DFT results

Vanadium-site Mn in Ta$_{2}$NbVN$_{4}$ (P$\bar{6}$m2, no. 187) (1/4 substitution) was studied in BEEF-vdW, where its largest atomic spin magnetic moment equals 3.016 Bohr magnetons.